DFT results

Crystal & Symmetry & Functional & Remark & Enthalpy of formation [eV/atom] \\
\hline
hexagonal Mo2Co3Ni & P-6m2, No. 187 & DFT (LDA) & doubtful: it includes the strain energy of another functional's geometry & 0.21 \\
tetragonal LaGaAl3 & I4mm, No. 107 & r2SCAN+SOC & - & -0.47 \\
CsHgInI6 & P312 & r2SCAN+D4 & - & -0.97 \\
MnTiF6 & P-1 & DFT (r2SCAN) & doubtful: it includes the strain energy of another functional's geometry & -3.43 \\
PtAg2Cu3 & P2/m & DFT (r2SCAN) & - & 0.01 \\
Li2CdGeS2Se2 & C2 & DFT (PBEsol) & - & -0.80 \\
cubic RuPd3 & Pm-3m, No. 221 & DFT (r2SCAN) & - & 0.23 \\
Ag2SnSb & R3m & hybrid DFT (HSE06) & doubtful: it includes the strain energy of another functional's geometry & 0.12 \\
trigonal In3GaAl2N6 & P3m1, No. 156 & MACE-MPA-0 (machine-learned potential) & - & -0.46 \\
orthorhombic ordered TaW0.5Mo0.5As2 & Amm2, No. 38 & DFT (r2SCAN) & - & -0.36 \\
rhombohedral K2InTlI6 & R3, No. 146 & DFT (LDA) & - & -1.17 \\
tetragonal Ba2MgS2Br2 & I4/mmm, No. 139 & DFT (PBEsol) & - & -2.06 \\